Computed values

formula & symmetry & system & method & remark & ionization energy [eV] & experimental value \\
\hline
Al2GaInSb4 & Cm & (010) surface plane, thickness t = 11.0 Å & PBE+D3 & - & 4.53 & - \\
LiAgS & Cmcm & (100) surface plane, thickness t = 4.5 Å & GGA-PBE & - & 5.63 & - \\
Ga2NAs & P3m1 & (11-20) surface plane, thickness t = 5.4 Å & GGA-PBEsol & - & 5.07 & - \\
InGaAl2P4 & Cm & (010) surface, 9.8 Å film & vdW-DF-cx & - & 5.36 & - \\
germanium monosulfide & - & 2D form & HSE06 hybrid DFT & - & 4.73 & - \\
Al5PAs3Sb & R3m & (11-20) surface, 6.1 Å film & HSE06 hybrid DFT & - & 5.57 & - \\
magnesium stannide & - & (111)-cut slab, approximately 12 Å thick, with Ca on the outermost Mg sites & GGA-PBE & - & 1.96 & - \\
ZnO & P42/mnm & (100) surface, 11.2 Å film & GGA-PBE & - & 5.68 & ZnO (P63mc): ionisation energy 7.3 eV (n-type, photoelectric emission) \\
1T-hafnium diselenide & P-3m1 & 2D form, 1-layer slab & rSCAN & - & 5.85 & - \\
InSbTe2Se & - & sheet & r2SCAN meta-GGA & doubtful & 4.92 & - \\
ordered ZnS0.25Se0.75 & R3m & (11-20) surface plane, thickness t = 9.8 Å & r²SCANh & - & 6.38 & - \\
aluminium tantalate & I41md & (110) surface plane, thickness t = 4.6 Å & HSE06@PBE & - & 9.28 & - \\
ordered ZnSe0.8Te0.2 & I-4m2 & (100) surface plane, thickness t = 8.3 Å & DFT-LDA & - & 5.56 & - \\
ZrPtS2Se2 & - & I substituting for S (next to 1 Pt and 2 Zr) in a sheet, 8.33% I & r2SCAN meta-GGA & doubtful & 5.77 & - \\
GaIn2AsSb2 & P3m1 & (11-20) surface plane, thickness t = 4.4 Å & GGA-PBEsol & - & 4.91 & - \\
ordered Sn0.5Si0.5O2 & Pmn21 & (100) surface plane, thickness t = 6.0 Å & GGA-PBEsol & doubtful: the cells may differ in a second way, such as a distortion that only some of them made, so their differences needn't come from the stated change & 7.32 & - \\
ordered Sb2S1.5Te1.5 & Cm & 2D form, 1-layer slab & vdW-DF-C09 & doubtful & 4.98 & - \\
ordered GaTe0.5Se0.5 & - & 2D form & GGA-PBEsol & doubtful & 5.06 & - \\
ordered GeTe0.5Se0.5 & Pmc21 & 2D form, 1-layer slab & PBE0@PBE & - & 4.82 & - \\
molybdenum disulphide & - & 2D form, with +1.5% equibiaxial strain applied in the sheet plane & HSE06@PBE & - & 6.13 & - \\
CaC2-II & C2/c & (010) surface, 8.2 Å film & revTPSS & - & 5.38 & - \\
Sc2InN3 & - & (001) film, about 10 Å thick ({110} on the underlying cubic axes), with Y for the outermost Sc & HSE06 hybrid DFT & - & 3.24 & - \\
ordered Ga0.5Al0.5P & Pmn21 & (100) surface plane, thickness t = 7.7 Å & rSCAN & - & 6.05 & - \\
wurtzite InN & P63mc & (10-10) surface, 12.2 Å film & r²SCAN+D3(BJ) & - & 5.22 & - \\
In2PAs & I-42d & (110) surface, 8.6 Å film & GGA-PBE & - & 5.07 & - \\
tetragonal yttrium oxychloride & - & (100) surface plane, thickness t = 5.9 Å & GGA-PBE & - & 6.68 & - \\
Ga3PAs2 & Imm2 & (010) surface, 12.0 Å film & HSE06@PBE & - & 5.37 & - \\
Sn4PbSe5 & I4/mmm & (100) surface plane, thickness t = 8.5 Å & GGA-PBEsol & - & 4.52 & - \\
WMo3O12 & Amm2 & sheet, 1 layer & HSE06 hybrid DFT & doubtful & 9.08 & - \\
B1 table salt & - & (110) surface plane, thickness t = 15.8 Å & PBE+D4 & - & 6.27 & NaCl (Fm-3m): ionisation energy 8.54 eV (photoelectric threshold) \\
H2CdO2 & - & 2D form & TPSS & - & 4.39 & - \\
Sb2Se2Te & R3m & 2D form, 3-layer & DFT-LDA & doubtful & 4.66 & - \\